Simulation summary

aqueous [PtCl(OH)₄(H₂O)]⁻/[PtCl(OH)₂(H₂O)]⁻ redox couple (reduction consumes 2 H⁺ and 2 e⁻ and releases 2 H₂O) by LC-ωPBE-D3(BJ)/SMD//B3LYP-D4 with no outer waters (remark: the same calculation in ωB97M-V/SMD missed its lab check; the method's mean absolute error on like measurements is 0.44 V) → standard reduction potential vs SHE 1.05 V
InP in F-43m, no. 216, Si dopant on the P sublattice at the In-core Lomer dislocation (pure edge), Burgers vector 1/2⟨110⟩, line along ⟨110⟩, glide plane (001), core structure: 5/7 ring, one defect per 16.7 Å of line by HSE06 on r2SCAN geometries (remark: the same calculation in r2SCAN missed its lab check in Si; the core shifts or is rebuilt, so it depends on the defects' spacing; includes the potential of a charged line, which depends on the cell; the crystal between the cell's cores is strongly sheared) → binding energy to the dislocation (positive if they attract, Fermi level at mid-gap, charge +1 at the core and -1 in the bulk) 0.74 eV, binding energy to the dislocation (positive if they attract, charge -1) 0.56 eV
GaAl₇N₈ in Cm, no. 8, Nb(Al), ordered alloy, Wyckoff position 4b, coordinated by 4 N at an average distance of 1.89 Å by HSE06 → distance from the Nb atom to its nearest neighbour, N (charge +2) 1.92 Å, displacement of the Nb atom from the lattice site (charge +2) 0.05 Å, distance from the Nb atom to its nearest neighbour, N (charge +1) 1.97 Å, displacement of the Nb atom from the lattice site (charge +1) 0.14 Å, distance from the Nb atom to its nearest neighbour, N (charge 0) 2.04 Å, displacement of the Nb atom from the lattice site (charge 0) 0.25 Å
ferroelectric orthorhombic HfO₂, Oᵢ–Si(Hf) pair, C1-symmetric defect with net charge 0 by r2SCAN (remark: the structure may be metastable in r2SCAN) → bond length O-O (at the defect) 1.431 Å, mean distance from Si to 2 O neighbours (for the defect's Si) 1.758 Å, net spin moment 0 μB
Zr(NEtMe)4 adsorbed on 4H-SiC(0001), with one H on each top Si atom, coverage 0.64 per nm², intact by HSE06-D3//r2SCAN+rVV10 (remark: not checked against measurements) → adsorption energy (negative if bound) -0.80 eV
In-Zn-O in the amorphous phase (In:Zn at. ratio 1:2), O atom (bonded to 2 In and 2 Zn; 3.56 Å from the defect) at an O vacancy (charge 0; the missing O was bonded to 1 In and 3 Zn; nearest metals Zn at 1.5 Å, Zn at 1.7 Å, Zn at 1.8 Å, In at 2.8 Å and In at 2.9 Å) by HSE06 on r2SCAN geometries (remark: such values missed their lab check; a learned potential made the glass) → quadrupole coupling C_Q of ¹⁷O 3.25 MHz
rutile GeO₂ in P4₂/mnm, no. 136, Au(Ge), charge 0, spin 1/2, about C2h symmetry, nucleus: O with 2 Ge at 1.82 to 1.84 Å and 1 Au at 2.10 Å, 2.1 Å from the atom with the most spin, mean of 2 alike by DD-PBE0 on HSE06 geometries → isotropic ¹⁷O hyperfine coupling a -105 MHz, axial ¹⁷O hyperfine coupling b (A∥ = a + 2b) -34.2 MHz, quadrupole coupling eQVzz/h of ¹⁷O 8.57 MHz, net spin on the atom (in its Voronoi cell) 0.198 electrons
HI* on PF₃-precovered Mo(110), 3.6 PF₃ nm⁻², supercell area of 1.12 nm² by rev-vdW-DF2 → shortest bond from adsorbate I to surface Mo 2.84 Å, I-H bond length within the adsorbate 1.69 Å
Ga-Zn-O in the amorphous phase (Ga:Zn at. ratio 1:1), O atom (bonded to 2 Ga and 1 Zn at 1.82 to 2.05 Å), pristine structure from quench run 5 by r2SCAN with semicore states (remark: such values missed their lab check; a learned potential made the glass) → quadrupole coupling C_Q of ¹⁷O 5.46 MHz
AlN with an amorphous structure, reaction Al-N + CH3OH → Al-OCH3 + H-N of one molecule with one Al-N bond, mean from a sample of 3 typical bonds by r2SCAN on r2SCAN+rVV10 geometries (remark: the same calculation in r2SCAN+rVV10 missed its lab check on reaction energies; a learned potential made the glass; the search is unsure in glasses with a metal; many such bonds gave no path; at some sites the attacked bond doesn't fully break) → reaction energy (from the free gas and the empty glass, negative if favourable) 5.07 eV
reaction of RhClI₂ with HI to form RhI₃ and HCl in the gas phase by transition-state theory with Eckart tunneling on PW6B95-D3(BJ)//ωB97X-D3(BJ) (remark: the same calculation in ωB97M-V missed its lab check on rates; a ground state's spin is unsure; overstated, as the saddle lies below the reactants) → log10 of the rate constant in cm³ molecule⁻¹ s⁻¹ (100 °C, high-pressure limit) -9.7, log10 of the rate constant in cm³ molecule⁻¹ s⁻¹ (200 °C, high-pressure limit) -10.0, log10 of the rate constant in cm³ molecule⁻¹ s⁻¹ (300 °C, high-pressure limit) -10.5, log10 of the rate constant in cm³ molecule⁻¹ s⁻¹ (400 °C, high-pressure limit) -10.9
the aqueous cleavage of the Si-Ge bond of SiH2(GeH3)-GeH3 (a cluster model of SiGe) by OH⁻, 1 further explicit water, etchant at 1 mol/L, associative path by ωB97M-V/SMD//B3LYP-D4 (remark: this method missed its lab check; with so few waters the barrier may be far off; ωB97M-V's barriers for Ge and SiGe are far above those from measured etch rates) → gas-phase electronic part of the Gibbs energy barrier at 25 °C -117.9 kJ/mol, continuum solvation part of the Gibbs energy barrier at 25 °C 108.6 kJ/mol, zero-point part of the Gibbs energy barrier at 25 °C 6.6 kJ/mol, thermal enthalpy part of the Gibbs energy barrier at 25 °C 0.2 kJ/mol, entropic (-TΔS) part of the Gibbs energy barrier at 25 °C 41.2 kJ/mol
I-covered Ni(111) (1.2 I atoms per nm² on the terrace), etch step *NiI + *I → NiI2(g) (the Ni is an adatom, and takes I from the terrace), 0.83 nm² supercell by r2SCAN+rVV10 (remark: not checked against measurements; the open-shell product is less sure) → reaction energy (to the separated products) 3.97 eV, desorption energy of the gaseous product 4.16 eV
amorphous In-Ga-Zn oxide (In:Ga:Zn = 1:4:1), O atom (bonded to 2 Ga and 1 Zn; 3.99 Å from the defect) at an O vacancy holding one H (charge +1; as H on metal; the missing O was bonded to 3 Ga; nearest metals Ga at 1.8 Å, Ga at 2.0 Å, Ga at 2.5 Å, Ga at 3.4 Å and In at 3.6 Å) by LAK on r2SCAN geometries (remark: such values missed their lab check; a learned potential made the glass) → quadrupole coupling C_Q of ¹⁷O 5.33 MHz
bare β-Si3N4(0001), N atom (bonded to 2 C and Zr, and to Si of the surface; one of 3 alike) of intact adsorbed ZrCp(NMe2)3, coverage 0.67 per nm² by r2SCAN ΔSCF on r2SCAN+rVV10 geometries (remark: its lab check passed, but had no case like this; the surface is metastable, as it has a lower form; partly dissociated, with a bond stretched by over 18%) → core-level N 1s binding energy (from the vacuum level of the adsorbate-free surface, calibrated to one measured line) 404.63 eV, core-level N 1s binding-energy shift (relative to the substrate's own line) 1.99 eV, initial-state part of the N 1s shift (relative to the substrate's own line) 1.82 eV, final-state (screening) part of the N 1s shift (relative to the substrate's own line) 0.17 eV
a-In–Ga–Zn–O with cation ratio In:Ga:Zn = 2:1:3, Zn atom (bonded to 4 O; 3.45 Å from the defect) at an O vacancy holding one H (charge -1; as H on metal; the missing O was bonded to 3 In; nearest metals In at 2.1 Å, In at 2.6 Å, In at 2.6 Å, Ga at 2.6 Å and Ga at 3.1 Å) by r2SCAN (remark: such values missed their lab check; a learned potential made the glass; the structure isn't a minimum in HSE06; it may ionize in a larger cell; metals trap two of the electrons, and in HSE06 such forms are almost never as stable as charge +1) → quadrupole coupling C_Q of ⁶⁷Zn 24.9 MHz, field-gradient asymmetry η 0.38